First-principles data

AlCl_ad on the CoAl(110) facet terminated by both Al and Co and already bearing P adatoms at an areal density of 5.5 nm⁻², lateral cell area: 0.91 nm² / r2SCAN+rVV10//rev-vdW-DF2 (remark: the same calculation in rev-vdW-DF2 missed its lab check on clean surfaces; the energy of spin polarization is rev-vdW-DF2's; the slab's lower magnetic state isn't used) / binding energy to the surface (negative if bound) -3.37 eV / weakening of adsorption relative to the clean surface (positive if weaker) 0.16 eV
4H-carborundum, O_C–Si_C center, 4H polytype, charge +2, on the C site with 4 Si at 1.88 to 1.90 Å and the C site with 4 Si at 1.89 Å, atom: Si with 4 Si at 2.14 to 2.18 Å, part of the defect / PBEsol ΔSCF on r2SCAN geometries (remark: such values missed their lab check; the frozen core may make Si's shifts 10 to 20% too large) / Si 2p BE shift referenced to the mean over Si sites in the pristine host -1.91 eV